DFT results

NbW3Se6Te2 (P-6m2, no. 187), +0.8% uniaxial strain along [1-100]
functional: rev-vdW-DF2
volume: 22.0 Å³ per atom

CuBS2 (I-42d, no. 122), +1.12% shear strain between [110] and [001]
functional: PBEsol
energy relative to the unstrained cell: 0.462 meV/atom
shear stress: 0.958 GPa

Sc4RuAg3 (P4/mmm, no. 123)
functional: r2SCAN
volume: 19.0 Å³ per atom

Ti2V3Mo (R-3m)
functional: PBEsol
density of states within about 0.2 eV of the Fermi level: 1.591 states/eV per atom
shear modulus (Hill average): 43.30 GPa
Young's modulus (Hill average): 120.0 GPa
elastic constant C11: 225.1 GPa
elastic constant C12: 139.3 GPa
elastic constant C13: 143.7 GPa

HfZrTi2Cr2Ru2 (P-4m2, no. 115)
functional: r2SCAN
remark: doubtful; without LO-TO splitting
highest zone-center phonon frequency: 245 cm⁻¹

Au4Ag2In3 (C2/m, no. 12)
functional: PBEsol
bulk modulus: 95 GPa

ZnS (P3m1)
functional: HSE06
formation energy: -0.97 eV per atom
experiment: ZnS (phase not stated): formation enthalpy -202.9 kJ/mol (298 K)

GaSeBr7 (Pc, no. 7), +1% uniaxial strain along [100]
functional: r2SCAN+D3(BJ)
calculated smallest direct gap: 2.478 eV

In3GaSb4Se4Te8 (Pm, no. 6)
functional: LDA
calculated band gap: 0.00 eV

C12H28NiP2Se4 (P2_1/c, no. 14), at 4.5 GPa
functional: r2SCAN
remark: doubtful
mean electron effective mass: 2.25 electron masses

Rb2PdF3Cl (Amm2), on the lattice of K2PdF3Cl
functional: r2SCAN
calculated smallest direct gap: 1.780 eV

Al2B4PAs5 (Cm, no. 8)
functional: PBEsol
volume: 16.0 Å³ per atom